Computed values

formula  system  functional  remark  Huang–Rhys factor for lattice relaxation after the charge-state change -1 → -2, evaluated in charge state -2
m-HfO₂  hafnium-site rhenium, net spin 2 μB at charge -1 and 3 μB at charge -2  DFT (r2SCAN)  a lower electronic state was found; one charge is never the lowest (negative U); the spin is unsure; one vibration describes it poorly; from an extrapolated curve; such values missed their lab check  130